First-principles data

According to optB88-vdW//r²SCAN+rVV10, the reaction AlMe2(OiPr) → AlC4H10O* + CH3* (AlMe2(OiPr) = isopropoxodimethylaluminium) on amorphous SiO2 surface with an OH density of 4.1 nm⁻² (slab cell with a surface area of 1.45 nm²) (remark: r2SCAN+rVV10 missed its lab check on barriers; one patch of a glass that a learned potential made; the adsorbed and transition states count from slightly different forms of the surface; the slab has a lower form) has an activation barrier relative to the adsorbed state of 3.69 eV.
According to HSE06-D3(BJ)//r²SCAN+rVV10, the reaction O-[C4H12NSi]* + Mo(NMe2)4 → O-Mo(NMe2)3* + [C4H12NSi]NMe2 (Mo(NMe2)4 = tetrakis(dimethylamido)molybdenum) at a full inhibitor layer of bis(dimethylamino)dimethylsilane (bound by SiMe2(NMe2)2 + H* → SiC4H12N* + C2H7N; 1.8 per nm²), less one molecule per cell, on amorphous Al2O3 with 7.2 OH per nm² (1.11 nm² cell) (remark: not checked against measurements; from a constrained structure, not a true saddle; its electronic state is in doubt; one patch of a glass that a learned potential made; the slab has a lower form; the true top may be higher) has an activation barrier relative to the adsorbed state of 2.59 eV.